Simulation summary

| compound | functional | remark | result |
|---|---|---|---|
| TmTl(100) on top of MgO(100) | r2SCAN+rVV10 | - | shortest interfacial contact distance 2.32 Å; interface dipole Δ 2.42 eV |
| cubic CdS(110)/InGaAs₂(112) [zincblende (110)] heterostructure, coincidence cell 2 | r2SCAN+rVV10 with HSE06 band edges | not checked against measurements | ΔE_v (film relative to the substrate) -1.45 eV; ΔE_c (film relative to the substrate) 0.10 eV |
| P63/mmc SrIn2P2(0001) on P2/c InNbO4(010) | r2SCAN+rVV10 with HSE06 band edges | - | ΔE_v (film relative to the substrate) 3.57 eV; ΔE_c (film relative to the substrate) -0.30 eV |
| La₀.₇Al₀.₃O₁.₅ on 1L WS₂ | r²SCAN | a learned potential made the glass; this method failed its lab check | density of the dielectric 5.406 g/cm^3; high-frequency dielectric constant of the insulator 3.782 |
| Al₀.₈₁₂₅Ga₀.₁₈₇₅As–Al₀.₆₂₅Ga₀.₃₇₅As heterointerface on a (001) GaAs substrate | HSE06 + spin-orbit coupling | - | ΔE_c (second layer relative to the first layer) 0.101 eV; ΔE_v (first layer relative to the second layer) -0.114 eV; calculated band gap of the first layer 1.967 eV; calculated band gap of the second layer 1.955 eV |
| monolayer ZrS3 on 1T-TaSe2 | r2SCAN+rVV10 with HSE06 band edges | this method failed a lab check: a barrier's change between two contacts, against spectra | n-SBH 0.421 eV; p-SBH 1.602 eV |
| film of ZrN(100) on CdZnTe₂(001) [zincblende (100)] | r2SCAN+rVV10 with HSE06 band edges | this method failed a lab check: a barrier's change between two metals on one substrate | n-SBH -0.03 eV; p-SBH 1.56 eV |
| AlInN₂(100) [wurtzite (11-20)]/BaTe₃(001) heterostructure | r2SCAN+rVV10 with HSE06 band edges | - | ΔE_v (film relative to the substrate) -0.43 eV; ΔE_c (film relative to the substrate) 0.70 eV |
| I-42m Cu2ZnGeS4(110) on F-43m CdS(110) | r2SCAN+rVV10 with HSE06 band edges | - | ΔE_v (film relative to the substrate) 0.40 eV; ΔE_c (film relative to the substrate) -0.05 eV |
| Si(100) contacted by Ru₂Si, with P segregated at the interface | r²SCAN | - | γ_int -0.18 J m-2 |
| Si(100) contacted by Hf₃Si₂, with Pd segregated at the interface | r2SCAN with HSE06 band edges | this method failed its lab check | n-SBH 0.36 eV; p-SBH 0.76 eV |
| monolayer α-In2Se3 (tetrahedral In down) on As(0001) | r2SCAN+rVV10 with HSE06 band edges | this method failed a lab check: a barrier's change between two contacts, against spectra | n-SBH 0.716 eV; p-SBH 0.821 eV |
| 1L MoS₂ on a Zr(0001) electrode | r2SCAN+rVV10 with HSE06 band edges | this method failed a lab check: a barrier's change between two contacts, against spectra | n-SBH 0.817 eV; p-SBH 1.26 eV |
| CdHf/HfSiO₄ interface | r²SCAN | a learned potential made the glass | Φ_m,vac (separated metal slab) 3.612 eV; work of adhesion W_ad for rigid separation 0.917 J m-2 |
| Si(111) contacted by AuSn | r2SCAN with HSE06 band edges | this method failed its lab check | n-SBH 0.82 eV; p-SBH 0.30 eV |
| Ni₃P(110) on top of Ba₄Ta₂O₉(0001) | r2SCAN+rVV10 | - | shortest interfacial contact distance 2.99 Å; interface dipole Δ 1.43 eV |